A surface Mo atom (bonded to 2 O and 10 Mo, and to Cl of the adsorbate; 1.1 Å below the adsorbate-free surface's top heavy atom) beside intact adsorbed TiCl4 on Mo(110)-(2×1) with 0.5 ML of O in threefold hollow sites (adsorbate coverage of 0.89 per nm²) was studied in r2SCAN ΔSCF on r2SCAN+rVV10 geometries (remark: its lab check passed, but had no case like this; partly dissociated, with a bond stretched by over 18%; at best metastable, as a reacted form is lower), where its Mo 3d5/2 binding energy (referenced to the Fermi level, calibrated to one measured line) equals 228.28 eV, its Mo 3d5/2 CLS relative to the substrate component equals 0.38 eV, its initial-state contribution to the substrate-referenced molybdenum 3d5/2 binding-energy shift equals 0.48 eV and its final-state term of ΔE_B(Mo 3d5/2) relative to the substrate peak equals -0.10 eV.